Calculated properties

crystal; space group; case; theory; result
Mg2PN3; Cmc21; +1.2% biaxial strain in the (100) plane; DFT-HSE06; "calculated lowest direct bandgap 5.803 eV; hole effective mass (harmonic mean over directions) 1.114 m₀; E_strain 2.821 meV per atom; average in-plane normal stress (+ tensile, − compressive) 3.656 GPa"
cubic potassium niobate; -; under uniaxial strain of +1% in the [001] direction; AK13; calculated VBM–CBM gap 2.0 eV
LaY4Ga5; P4/mmm; -; DFT-r2SCAN; formation energy -0.7 eV atom⁻¹
C10H5FN2; P-1; -; HSE06+D3(BJ); calculated lowest direct bandgap 3.295 eV